Sr2IrNiO6 (I4/m), (100) surface, 8.2 Å film; MACE-MPA-0 (machine-learned potential); γ_surf 1.10 J/m²
Sn2Pb2S3Se(110) slab (P4mm), slab thickness = 8.8 Å; PET-OMat-S (machine-learned potential); γ_surf 0.19 J/m²
TiRb2Br4I2(110) slab (C2/m), slab thickness = 12.4 Å; r2SCAN; γ_surf 0.07 J/m²
Pd2Ca2Sr(100) slab (P4/mbm), slab thickness = 11.8 Å; WC (remark: doubtful: it includes the strain energy of another functional's geometry); γ_surf 0.85 J/m²
NbScC2(11-20) slab (P63/mmc), slab thickness = 6.4 Å; PBEsol; γ_surf 2.84 J/m²
IrKF6(11-20) slab (R-3m), slab thickness = 11.4 Å; SevenNet-0 (machine-learned potential); γ_surf 0.06 J/m²
Hg2CdS2Se(010) slab (Cmc21), slab thickness = 7.3 Å; PET-MAD-S 1.6 (machine-learned potential); γ_surf 0.23 J/m²
BiMg8(001) slab (I4/mmm), slab thickness = 8.9 Å; optB86b-vdW (remark: doubtful: it includes the strain energy of another functional's geometry); γ_surf 0.75 J/m²
Al5ZrSc2(100) slab (I4/mmm), slab thickness = 6.1 Å; PBEsol; γ_surf 1.54 J/m²
Mg4In3 (Immm), (110) surface, 7.8 Å film; MACE-MPA-0 (machine-learned potential); γ_surf 0.43 J/m²
Ag3Sc2(110) slab (I4/mmm), slab thickness = 7.4 Å; r2SCAN; γ_surf 1.22 J/m²
Hf2Ti2N3 (C2/m), (001) surface, 15.2 Å film; HSE06 (remark: doubtful: it includes the strain energy of another functional's geometry); γ_surf 2.15 J/m²
PdTaTiHf(110) slab (P4mm), slab thickness = 11.4 Å; HSE06 (remark: doubtful: it includes the strain energy of another functional's geometry); γ_surf 2.11 J/m²
VTiNb2O8(010) slab (Imm2), slab thickness = 10.0 Å; PET-OMat-S (machine-learned potential) (remark: doubtful: a label or description may not fit the structure that was computed); γ_surf 0.74 J/m²
fluorite-type Sn2Pt(110) slab, slab thickness = 4.6 Å; vdW-DF3-opt1 (remark: doubtful: it includes the strain energy of another functional's geometry); γ_surf 0.84 J/m²
MoHfGe(100) slab (Pnma), slab thickness = 13.9 Å; vdW-DF2 (remark: doubtful: it includes the strain energy of another functional's geometry); γ_surf 2.27 J/m²